First-principles data

Formula & Space group & Case & Theory & Remark & Result \\
\hline
CuKO2Rb4Se & P4/mmm, no. 123 & - & DFT-PBEsol & - & wavenumber of the lowest-lying optical phonon at the Brillouin zone centre (negative if imaginary) 31.73 cm-1 \\
ZrSn$_2$S$_3$Se$_3$ & P3m1 & under biaxial strain of +1% in the (0001) plane & rVV10 & - & wavenumber of the lowest-lying optical phonon at the Brillouin zone centre (negative if imaginary) 20.31 cm-1 \\
CuAg$_3$In$_2$ & P2/m & - & DFT-PBEsol & doubtful: it relaxed to a cell whose proportions differ from the given one's by over 8% & calculated E$_{gap}$ 0.00 eV \\
Zn4SSeTe2 & Cm & - & DD-r2SCANH & - & calculated E$_{gap}$ 1.66 eV \\
KCaAt$_3$ & P6$_3$/mmc & - & DFT-PBEsol & - & calculated direct gap E$_g$,dir 2.184 eV \\
Cs3LaY2S6 & Cm & on the lattice of Cs3LaSc2S6 & DFT (r2SCAN) & - & nearest-neighbor distance averaged over all atoms 2.900 Å; average distance from the Y site to its 6 nearest neighbors 2.739 Å \\
Ga$_2$AlAsS$_3$ & Cm & - & PBE0-1/3 & - & Debye temperature from elastic wave velocities 331.3 K \\
Y$_2$InP & C2/m & - & N12 & - & volume per atom 24.9 Å^3/atom \\